Within DFT (r2SCAN), an O atom (bonded to 3 In and 1 Zn; 2.87 Å from the defect) at interstitial H (charge +1; as a hydroxyl; nearest metals Zn at 2.4 Å, Zn at 2.4 Å, In at 2.5 Å, Ga at 2.6 Å and Ga at 2.9 Å) in amorphous InGaZnO4 (cooled at 3 K/ps) (remark: such values missed their lab check; a learned potential made the glass; includes a lasting rearrangement of the glass) is found to have a ¹⁷O NMR quadrupolar coupling parameter C_Q of 0.95 MHz and an EFG asymmetry parameter η of 0.70.